Simulation summary

When Cu2ZnGeSe2S2 in Pmn21 is calculated with the study of doping limits (r²SCAN, against HSE06's band edges), the n-type doping limit (E<sub>CBM</sub> − E<sub>F</sub>) is 0.734 eV and the p-type doping limit relative to the valence band maximum is 0.13 eV.
We ran the study of doping limits (r²SCAN, against HSE06's band edges) on zircon-type V<sub>2</sub>ThPbO<sub>8</sub> in I-4m2 and found that its n-type doping limit (E<sub>CBM</sub> − E<sub>F</sub>) is 0.70 eV and its p-type doping limit relative to the valence band maximum is 1.59 eV.